When a (11-20) slab of HoIr3Ge7 [R-3c, no. 167] is calculated with r²SCAN+rVV10, the surface energy γ is 1.61 J/m².
When a (11-1) slab of Hg2Zn2TeSe3 [C2, no. 5] is calculated with r²SCAN+rVV10, the surface energy γ is 0.38 J/m².
We ran r²SCAN+rVV10 on a (103) slab of CsZn4As3 [P4/mmm, no. 123] and found that its surface energy γ is 0.48 J/m².
When a (112) slab of SrCu2Si2 [I4/mmm, no. 139] is calculated with r2SCAN meta-GGA, the surface energy γ is 1.04 J/m².
We ran r2SCAN meta-GGA on a (11-1) slab of Ag2Ga2Se3S [C2, no. 5] and found that its surface energy γ is 0.38 J/m².
When the (102) surface of CdBeTe2 [I-42d] is calculated with r2SCAN meta-GGA, the surface energy γ is 0.32 J/m².
We ran r²SCAN+rVV10 on a (11-23) slab of CdIn4Sb4S [R3m, no. 160] and found that its surface energy γ is 0.60 J/m².
We ran r2SCAN meta-GGA on a (112) slab of RuAl3 [P42/mnm, no. 136] and found that its surface energy γ is 1.83 J/m².
When the (111) surface of ZrNi4Pt [F-43m] is calculated with r2SCAN meta-GGA, the surface energy γ is 2.25 J/m².
When a (31-1) slab of Ba2Sn3O8 [C2/m, no. 12] is calculated with r2SCAN meta-GGA, the surface energy γ is 0.73 J/m².
We ran r2SCAN meta-GGA on a (131) slab of Ti3Ta2B6 [Cmmm, no. 65] and found that its surface energy γ is 3.22 J/m².
When a (31-3) slab of η2-CuAl is calculated with r2SCAN meta-GGA, the surface energy γ is 1.41 J/m².
When a (010) slab of Ba2YGaTe5 [Cmc21, no. 36] (alternative termination) is calculated with r²SCAN+rVV10, the surface energy γ is 0.51 J/m².
When a (010) slab of CrVO4-III is calculated with r2SCAN meta-GGA, the surface energy γ is 1.09 J/m².
We ran r²SCAN+rVV10 on a (001) slab of BiSc4Te3 [I4/mmm, no. 139] and found that its surface energy γ is 0.52 J/m².
When a (11-20) slab of hexagonal Co2Ge is calculated with r2SCAN meta-GGA (remark: perhaps lowered by a distortion), the surface energy γ is 1.41 J/m².